Computed values

## monoclinic (P21/c) ZrO2 with Ge on 6.25% of the cation sites, clamped to the polar phase's (001) plane at -3% biaxial strain, in its own lowest orientation, one quasi-random Zr30Ge2O64 cell
r2SCAN+rVV10 results
remark: not checked against measurements
smallest pseudocubic lattice constant: 4.891 Å
middle pseudocubic lattice parameter: 5.137 Å
max(apc, bpc, cpc): 5.421 Å

## the reaction N2H4* → 2 NH2* on Rh(111) precovered with 1.3 acac per nm², 1.57 nm² cell, acac: acetylacetonate
rev-vdW-DF2 results
remark: this method missed its lab check on clean surfaces' barriers; the clean surface's cell may differ in width
ΔETS relative to the clean surface (gas-phase reference for both): -0.12 eV

## the reaction HCOOH* → HCO* + OH* on Ru(0001) precovered with 1.9 (EtCp) per nm², 1.59 nm² cell
rev-vdW-DF2 results
remark: this method missed its lab check on clean surfaces' barriers; any barrier to entering the layer is left out
ETS relative to the gas-phase reactant: -0.51 eV

## gas-phase electron–CF3O collision process yielding the COF2⁺ fragment ion, a neutral F atom and 2 free electrons, parent molecule: trifluoromethoxy radical
B2GP-PLYP-D3(BJ)//ωB97X-D3(BJ) results
remark: not checked against measurements
thermochemical onset at 0 K: 13.86 eV

## Ti at the Σ5 (001) twist grain boundary in bcc Mo, 1.01 solute atoms per nm²
r2SCAN results
remark: this method missed its lab check; the solute's site lies off the boundary plane
E_seg at the most stable site (reference: most stable site in bulk Mo, negative = bound): 0.11 eV

## diamond (carbon), H_i-H_i pair, charge 0, atom: C with 1 H at 1.02 Å and 3 C at 1.50 Å, 1.0 Å from the defect
r2SCAN ΔSCF results
remark: such values missed their lab check; it made C-H's shift too negative
C 1s core-level binding energy shift from the defect-free crystal: -1.41 eV

## amorphous indium gallium zinc oxide with an atomic ratio of In:Ga:Zn = 1:4:1, O atom (bonded to 1 In, 1 Ga and 1 Zn; 2.82 Å from the defect) at an O vacancy holding one H (charge -1; as H on metal; the missing O was bonded to 3 Ga; nearest metals Ga at 1.5 Å, Ga at 1.6 Å, Ga at 2.1 Å, Ga at 2.7 Å and Ga at 3.4 Å)
r2SCAN results
remark: not checked against measurements; a learned potential made the glass; metals trap two of the electrons, and in HSE06 such forms are almost never as stable as charge +1; without the cell's charged background, about 0.2 eV higher per unit of positive charge; with the core hole its sign may differ
O 1s binding energy shift in the initial-state approximation, relative to the O mean in the pristine film: -0.72 eV
O 1s binding energy shift without final-state effects, relative to the same atom in the absence of the defect: -0.27 eV

## oxidation of the Ge–Si bond in the SiGe cluster model Ge(SiH3)2F-SiH3 by H2O2 in aqueous solution, multistep oxidation in 1 M etchant with 3 extra explicit solvent waters
ωB97M-V/C-PCM//B3LYP-D4 results
remark: this method missed its lab check
G(reactant complex) − G(separated reactants) at 25 °C: 22.8 kJ mol⁻¹
Gibbs free energy of the first transition state (Si-O bond formation and 2 H transfers) relative to the separated reactants at 25 °C: 97.3 kJ mol⁻¹
Gibbs free energy of the intermediate (bond intact) relative to the separated reactants at 25 °C: 90.7 kJ mol⁻¹
Gibbs energy of the second transition state relative to the separated reactants (Ge-O forms, Ge-Si breaks, O-O breaks and 2 H transfers, 25 °C): 108.9 kJ/mol
relative Gibbs energy of the post-reaction complex (25 °C, separated reactants as zero): -424.0 kJ mol⁻¹